LaSi2P6 (space group #36)
functional: r²SCAN
electron DOS effective mass: 1.9 m₀
300 K effective density of conduction-band states NC: 6.8e+19 cm^-3
energy separation to the next conduction band: 0.00 eV
effective hole mass: 2.2 m₀
density-of-states mass md* for holes: 2.6 m₀
NV (300 K): 1.1e+20 cm^-3

LiSrScCl6 (space group P-31c)
functional: HSE06
theoretical direct gap Eg^dir: 5.66 eV
theoretical band-gap energy (incl. SOC): 5.63 eV

Ca3Pd2Zn2As4 (space group #164)
functional: r²SCAN
absorption cross section per unit volume of a small sphere in water from 400 to 700 nm: 11 μm²/μm³
absorption cross section per unit volume of a small sphere in water from 700 to 1350 nm: 10 μm²/μm³

Pb2CdO2IBr (space group #8)
functional: r²SCAN shifted to the HSE06 gap + spin-orbit coupling
photon energy hν at the 1 per micron onset of direct absorption: 2.97 eV
theoretical absorption onset relative to the band gap: 0.24 eV
photon energy hν at the 10 per micron onset of direct absorption: 3.63 eV
linear absorption coefficient (direct transitions, 589 nm): 0.00 per μm
theoretical maximum power conversion efficiency of a 0.5 μm thick solar cell from direct absorption: 4.5 %

RbSrI2Br (space group P4/mmm)
functional: r²SCAN+rVV10 shifted to the HSE06 gap
photon energy hν at the 1 per micron onset of direct absorption: 4.79 eV
theoretical absorption onset relative to the band gap: 0.34 eV
photon energy hν at the 10 per micron onset of direct absorption: 5.49 eV
linear absorption coefficient (direct transitions, 589 nm): 0.00 per μm
theoretical maximum power conversion efficiency of a 0.5 μm thick solar cell from direct absorption: 0.0 %

Ca2AlSi2 (space group P4/mbm)
functional: r²SCAN
L* (CIELAB colour): 74
a* coordinate in CIELAB color space: -6
CIELAB b*: -2
CIELAB chroma C*: 7

Na2AgSrF8 (space group #2)
functional: r²SCAN
ΔE_hull: 53 meV/atom
cohesion energy: 3.60 eV per atom
calculated density: 3.90 g/cm^3

Sr3RhTi2O9 (space group #123)
functional: r²SCAN
ωp: 2.07 eV
RMS Fermi velocity: 3.82 ×10⁵ m/s
ρ0 × λ: 45.7 ×10⁻¹⁶ Ω m²
ħω_p,min: 0.04 eV
largest principal value of ωp: 2.54 eV
ρλ along the most favorable axis: 30.5 ×10⁻¹⁶ Ω m²

InVO2 (space group C2/m)
functional: r²SCAN+U
elastic constant C44: 44.4 GPa
elastic constant C55: 39.5 GPa
elastic constant C66: 66.6 GPa
elastic constant C15: 0.1 GPa
elastic constant C25: -5.3 GPa
elastic constant C35: 3.3 GPa

Li2AlVO4 (space group #2)
functional: r²SCAN+U
effective electron mass at 17° to the [1−1−1] direction: 8.9 m₀
effective electron mass at 16° to the [1−11] direction: 17 m₀

LiCoS2 (space group #164)
functional: r²SCAN
theoretical E_gap: 0.99 eV

CsHg2F8 (space group #71)
functional: r²SCAN
ωp: 1.43 eV
RMS Fermi velocity: 2.82 ×10⁵ m/s
ρ0 × λ: 67.3 ×10⁻¹⁶ Ω m²
ħω_p,min: 0.04 eV
largest principal value of ωp: 2.48 eV
ρλ along the most favorable axis: 22.5 ×10⁻¹⁶ Ω m²

In7GeIrO8 (space group #216)
functional: r²SCAN
electron DOS effective mass: 0.13 m₀
300 K effective density of conduction-band states NC: 1.2e+18 cm^-3
energy separation to the next conduction band: 2.89 eV
effective hole mass: 5.2 m₀
density-of-states mass md* for holes: 26 m₀
NV (300 K): 3.3e+21 cm^-3

Ca2PuO5 (space group #15)
functional: r²SCAN shifted to the HSE06 gap
photon energy hν at the 1 per micron onset of direct absorption: 3.01 eV
theoretical absorption onset relative to the band gap: 0.04 eV
photon energy hν at the 10 per micron onset of direct absorption: 4.18 eV
linear absorption coefficient (direct transitions, 589 nm): 0.00 per μm
theoretical maximum power conversion efficiency of a 0.5 μm thick solar cell from direct absorption: 1.9 %

PbCuOsO5 (space group #15)
functional: r²SCAN+U
size of the spin moment per copper atom with spin-orbit interaction included: 0.19 μ_B
size of the spin moment per osmium atom with spin-orbit interaction included: 0.24 μ_B

Ba4(HF2)(PF6)3F4 (space group P-1)
functional: r²SCAN
elastic constant C24: 0.6 GPa
elastic constant C25: 1.2 GPa
elastic constant C26: 1.3 GPa
elastic constant C34: 1.0 GPa
elastic constant C35: -0.7 GPa
elastic constant C36: 4.0 GPa

SrCu2Ga5 (space group #71)
functional: r²SCAN
ωp: 5.48 eV
RMS Fermi velocity: 8.70 ×10⁵ m/s
ρ0 × λ: 14.8 ×10⁻¹⁶ Ω m²
ħω_p,min: 4.81 eV
largest principal value of ωp: 6.29 eV
ρλ along the most favorable axis: 11.5 ×10⁻¹⁶ Ω m²

Ca2MgPd3Sn4 (space group #115)
functional: r²SCAN
electronic density of states at the Fermi level N(EF): 0.45 per eV per atom

MoO(PO4) (space group #43)
functional: r²SCAN+U
net magnetic moment μ: 0.00 Bohr magnetons per atom

VCoIr2 (space group #123)
functional: r²SCAN
avg. Bader charge (V): 1.35 e
avg. Bader charge (Co): 0.21 e
avg. Bader charge (Ir): -0.78 e

Sc3Co2Ru (space group #123)
functional: r²SCAN
ε″ (interband, 3 eV): 15
ε″ (interband, 5 eV): 13

Y11Rh4Ga9 (space group #65)
functional: r²SCAN
ωp: 3.16 eV
RMS Fermi velocity: 4.15 ×10⁵ m/s
ρ0 × λ: 23.1 ×10⁻¹⁶ Ω m²
ħω_p,min: 1.63 eV
largest principal value of ωp: 4.71 eV
ρλ along the most favorable axis: 11.4 ×10⁻¹⁶ Ω m²

MgCr3(SO4)6 (space group R3)
functional: r²SCAN+U
hole effective mass in the ab plane: 11 m₀
hole mass parallel to the c-axis: 17 m₀

Fe4ZnAl (space group #63)
functional: r²SCAN
electronic density of states at the Fermi level N(EF): 0.43 per eV per atom

MnIr3 (space group #194)
functional: r²SCAN
Mn–Ir nearest-neighbor distance: 2.67 Å

PtInTe4 (space group #12)
functional: r²SCAN+rVV10
Pt–Te nearest-neighbor distance: 2.72 Å
In–Te nearest-neighbor distance: 2.93 Å

SrAg6Si2 (space group #123)
functional: r²SCAN
mean Sr Bader volume: 18.1 Å³
mean Ag Bader volume: 18.9 Å³
mean Si Bader volume: 19.6 Å³

CsGaUS4 (space group #11)
functional: r²SCAN+rVV10
electron effective mass along b: 2.1 m₀
me* (15° from a*): 15 m₀
electron effective mass in a direction tilted 15 degrees from the c axis: 45 m₀

Rb3Tb3TeS8 (space group #166)
functional: r²SCAN+rVV10
cell volume per atom: 28.6 Å³/atom

RbAuPaTe3 (space group #63)
functional: r²SCAN+rVV10 shifted to the HSE06 gap
theoretical absorption onset relative to the band gap: 0.10 eV
photon energy hν at the 10 per micron onset of direct absorption: 2.89 eV
linear absorption coefficient (direct transitions, 589 nm): 1.7 per μm
theoretical maximum power conversion efficiency of a 0.5 μm thick solar cell from direct absorption: 20.9 %

spinel zinc thioaluminate
functional: GW (G0W0 from r²SCAN)
theoretical E_gap: 3.98 eV
lab value: band gap = 3.42 eV (spinel)

TiCoRuGa (space group F-43m)
functional: r²SCAN
Ti 3d projected DOS at the Fermi level (states/eV per Ti atom): 0.035
Co 3d projected DOS at the Fermi level (states/eV per Co atom): 0.13
Ru 4d projected DOS at the Fermi level (states/eV per Ru atom): 0.078
Ga 4s projected DOS at the Fermi level (states/eV per Ga atom): 0.00
Ga 4p projected DOS at the Fermi level (states/eV per Ga atom): 0.008